Computed values

Compound	Space group	Case	Method	Remark	Shortest distance from P to the nearest P [Å]	Shortest distance from P to the nearest Ti [Å]	Shortest distance from Ti to the nearest Ti [Å]
Ti (titanium)	No. 194	phosphorus atoms randomly occupying titanium lattice sites, c = 6.2/100 per lattice site	PBEsol	many defects may have changed form on relaxing; a cell changed shape, which a film might not allow	3.06	2.49	2.51